DFT results

With vdW-DF3-opt2, we obtain for SnZn [Pm-3m] a density of states within about 0.2 eV of the Fermi level of 0.465 states/eV per atom and a mean Fermi velocity of 13.23 10⁵ m/s.
With HSE06 hybrid DFT, we obtain for SnGaO2 [R-3m] a density of states within about 0.2 eV of the Fermi level of 0.100 states/eV per atom.